DFT results

Zn5Al2 in No. 127
functional: DFT (r2SCAN)
L* value: 94
redness (a*): 0.00
b* (CIELAB color): 0.00
C* value in CIELAB color space: 1

Nb2W3Mo in No. 65
functional: DFT (r2SCAN)
L* value: 80
redness (a*): 2
b* (CIELAB color): 1
C* value in CIELAB color space: 2

Ag3InGa9 in No. 12
functional: DFT (r2SCAN)
L* value: 94
redness (a*): 0.00
b* (CIELAB color): 1
C* value in CIELAB color space: 1

NiCu6Zn12 in No. 148
functional: DFT (r2SCAN)
L* value: 87
redness (a*): -1
b* (CIELAB color): 4
C* value in CIELAB color space: 4

TbAl2Ge2 in No. 164
functional: DFT (r2SCAN)
L* value: 72
redness (a*): 0.00
b* (CIELAB color): -2
C* value in CIELAB color space: 2

Sc2HfZrO in No. 123
functional: DFT (r2SCAN)
L* value: 79
redness (a*): 0.00
b* (CIELAB color): 4
C* value in CIELAB color space: 4

Ag2Au5Ge2 in P-1
functional: DFT (r2SCAN)
L* value: 86
redness (a*): 0.00
b* (CIELAB color): 3
C* value in CIELAB color space: 3

ZrPd3 in Pm-3m
functional: DFT (r2SCAN)
L* value: 84
redness (a*): -1
b* (CIELAB color): -5
C* value in CIELAB color space: 5

Pd5AuP in P4/mmm
functional: DFT (r2SCAN)
L* value: 79
redness (a*): 0.00
b* (CIELAB color): 5
C* value in CIELAB color space: 5

Sr2AgAu3Sb4 in No. 115
functional: r2SCAN+rVV10
L* value: 73
redness (a*): -1
b* (CIELAB color): -2
C* value in CIELAB color space: 2

Ca2CuAu2 in Immm
functional: DFT (r2SCAN)
L* value: 84
redness (a*): -1
b* (CIELAB color): 15
C* value in CIELAB color space: 15

La2Sc2O5 in Imma
functional: DFT (r2SCAN)
L* value: 47
redness (a*): 4
b* (CIELAB color): 5
C* value in CIELAB color space: 6

HfMn4Al8 in No. 139
functional: DFT (r2SCAN)
L* value: 75
redness (a*): 3
b* (CIELAB color): 2
C* value in CIELAB color space: 3

La5Cu4As4O4Cl2 in No. 139
functional: DFT (r2SCAN)
L* value: 71
redness (a*): -3
b* (CIELAB color): 9
C* value in CIELAB color space: 10

Ca2Pt3Al9 in Cmcm
functional: DFT (r2SCAN)
L* value: 78
redness (a*): -1
b* (CIELAB color): -1
C* value in CIELAB color space: 2

Pd2HfGe in No. 63
functional: DFT (r2SCAN)
L* value: 76
redness (a*): 0.00
b* (CIELAB color): 0.00
C* value in CIELAB color space: 0.00

La4MgRu in No. 216
functional: DFT (r2SCAN)
L* value: 83
redness (a*): 1
b* (CIELAB color): 4
C* value in CIELAB color space: 4

Y8GaTe4Se3 in No. 166
functional: r2SCAN+rVV10
L* value: 60
redness (a*): 5
b* (CIELAB color): 6
C* value in CIELAB color space: 8

Ti5Fe4Cu in No. 123
functional: DFT (r2SCAN)
L* value: 77
redness (a*): 2
b* (CIELAB color): 1
C* value in CIELAB color space: 2

ZrNi5 in No. 191
functional: DFT (r2SCAN)
L* value: 84
redness (a*): 0.00
b* (CIELAB color): 5
C* value in CIELAB color space: 5

Ca3LaIn4 in No. 123
functional: DFT (r2SCAN)
L* value: 83
redness (a*): 1
b* (CIELAB color): 3
C* value in CIELAB color space: 4

Rh2ZnGa in No. 51
functional: DFT (r2SCAN)
L* value: 76
redness (a*): -1
b* (CIELAB color): 0.00
C* value in CIELAB color space: 1

HfPtGa6 in R-3m
functional: DFT (r2SCAN)
L* value: 80
redness (a*): 0.00
b* (CIELAB color): -4
C* value in CIELAB color space: 4

PdPtAuTe4 in No. 74
functional: r2SCAN+rVV10
L* value: 75
redness (a*): 1
b* (CIELAB color): -4
C* value in CIELAB color space: 4

Y3SnTe2 in C2/c
functional: r2SCAN+rVV10
L* value: 67
redness (a*): -2
b* (CIELAB color): 1
C* value in CIELAB color space: 2

MgAg3Zn3 in No. 176
functional: DFT (r2SCAN)
L* value: 85
redness (a*): 10
b* (CIELAB color): 4
C* value in CIELAB color space: 10

YbAlB4 in Cmmm
functional: DFT (r2SCAN)
L* value: 73
redness (a*): 1
b* (CIELAB color): 8
C* value in CIELAB color space: 8

Sc3ZnGa3Ge2 in No. 189
functional: DFT (r2SCAN)
L* value: 79
redness (a*): 1
b* (CIELAB color): -1
C* value in CIELAB color space: 1

Ag5Zn in No. 189
functional: DFT (r2SCAN)
L* value: 97
redness (a*): -1
b* (CIELAB color): 2
C* value in CIELAB color space: 2

Cu2Sb2Se5 in No. 12
functional: r2SCAN+rVV10
L* value: 70
redness (a*): -4
b* (CIELAB color): -2
C* value in CIELAB color space: 4

Y2TaRu5B2 in No. 127
functional: DFT (r2SCAN)
L* value: 75
redness (a*): -3
b* (CIELAB color): -3
C* value in CIELAB color space: 4

Ca2Rh3Ga5 in Ibam
functional: DFT (r2SCAN)
L* value: 78
redness (a*): 1
b* (CIELAB color): 6
C* value in CIELAB color space: 6